DFT results

* CuSe<sub>7</sub>Y<sub>8</sub> (Fm-3m): r2SCAN permittivity at 633 nm (ε1) -2.8, permittivity at 633 nm (ε2) 4.7
* N<sub>2</sub>TiZr<sub>2</sub> (C2/m): r2SCAN permittivity at 633 nm (ε1) -0.09, permittivity at 633 nm (ε2) 18
* GeMg<sub>3</sub>N (Pm-3m): r2SCAN permittivity at 633 nm (ε1) -1.0, permittivity at 633 nm (ε2) 3.4
* Ni<sub>2</sub>Zn<sub>5</sub> (P4/mbm): r2SCAN permittivity at 633 nm (ε1) 6.1, permittivity at 633 nm (ε2) 14
* Ir<sub>2</sub>MgY<sub>2</sub> (Immm): r2SCAN permittivity at 633 nm (ε1) 0.04, permittivity at 633 nm (ε2) 16
* Ni<sub>2</sub>Sc<sub>6</sub>Si (Immm): r2SCAN permittivity at 633 nm (ε1) -0.69, permittivity at 633 nm (ε2) 17
* AuMgPdSn (F-43m): r2SCAN permittivity at 633 nm (ε1) -1.3, permittivity at 633 nm (ε2) 25
* La2IrGe3 (Pmm2): r2SCAN permittivity at 633 nm (ε1) 1.3, permittivity at 633 nm (ε2) 19
* AlCuPt<sub>2</sub> (P4/mmm): r2SCAN permittivity at 633 nm (ε1) -5.3, permittivity at 633 nm (ε2) 23
* Ti2RhSn (P4/mmm): r2SCAN permittivity at 633 nm (ε1) -1.2, permittivity at 633 nm (ε2) 19
* Mg5Ga2Al (P63/mmc): r2SCAN permittivity at 633 nm (ε1) -13, permittivity at 633 nm (ε2) 49
* CuGaPdPt (Pmmm): r2SCAN permittivity at 633 nm (ε1) -6.7, permittivity at 633 nm (ε2) 22
* Ge<sub>2</sub>HfZr (Pmc2<sub>1</sub>): r2SCAN permittivity at 633 nm (ε1) 2.0, permittivity at 633 nm (ε2) 19
* La<sub>2</sub>Pd<sub>4</sub>Sb<sub>3</sub>Sn (P-4m2): r2SCAN permittivity at 633 nm (ε1) 0.19, permittivity at 633 nm (ε2) 16
* Ga<sub>4</sub>Ir<sub>3</sub>RhSr<sub>2</sub> (P-4m2): r2SCAN permittivity at 633 nm (ε1) -4.3, permittivity at 633 nm (ε2) 24
* Sr2Zn3Ga4Al (P-4m2): r2SCAN permittivity at 633 nm (ε1) 1.9, permittivity at 633 nm (ε2) 22
* NdRu2P2 (I4/mmm): r2SCAN permittivity at 633 nm (ε1) 5.5, permittivity at 633 nm (ε2) 11
* Br<sub>4</sub>NaTe (Cccm): r2SCAN+rVV10 permittivity at 633 nm (ε1) 0.58, permittivity at 633 nm (ε2) 1.6
* Al<sub>3</sub>Hf<sub>2</sub>Ir<sub>2</sub>NiSc (Amm2): r2SCAN permittivity at 633 nm (ε1) 1.0, permittivity at 633 nm (ε2) 18
* GeSeTh<sub>2</sub> (R-3m): r2SCAN+rVV10 permittivity at 633 nm (ε1) 5.1, permittivity at 633 nm (ε2) 7.8
* MgRuSi (I4mm): r2SCAN permittivity at 633 nm (ε1) 12, permittivity at 633 nm (ε2) 23
* LaZn<sub>7</sub> (Immm): r2SCAN permittivity at 633 nm (ε1) -7.4, permittivity at 633 nm (ε2) 21
* Ti6Au2ON (Fm-3m): r2SCAN permittivity at 633 nm (ε1) 2.2, permittivity at 633 nm (ε2) 22
* Al<sub>4</sub>AuCa<sub>2</sub>Pd (Amm2): r2SCAN permittivity at 633 nm (ε1) -0.43, permittivity at 633 nm (ε2) 15
* LaRh<sub>5</sub>Sb<sub>2</sub> (Immm): r2SCAN permittivity at 633 nm (ε1) -4.4, permittivity at 633 nm (ε2) 26
* tetragonal Mn2Sb (P4/nmm): r2SCAN permittivity at 633 nm (ε1) 6.6, permittivity at 633 nm (ε2) 17
* copper (Cu) (Fm-3m): r2SCAN permittivity at 633 nm (ε1) -10, permittivity at 633 nm (ε2) 9.1
* CrTaV (Imma): r2SCAN permittivity at 633 nm (ε1) 7.2, permittivity at 633 nm (ε2) 44
* B<sub>4</sub>Ru<sub>4</sub>Sm (I4<sub>1</sub>/acd): r2SCAN permittivity at 633 nm (ε1) 5.6, permittivity at 633 nm (ε2) 29
* Sc2Ga2Al3 (C2/m): r2SCAN permittivity at 633 nm (ε1) 1.3, permittivity at 633 nm (ε2) 22
* B<sub>4</sub>Ba<sub>2</sub>Pt<sub>5</sub> (C2/m): r2SCAN permittivity at 633 nm (ε1) 2.4, permittivity at 633 nm (ε2) 15
* Ir<sub>2</sub>ScSi (Cmcm): r2SCAN permittivity at 633 nm (ε1) 5.5, permittivity at 633 nm (ε2) 15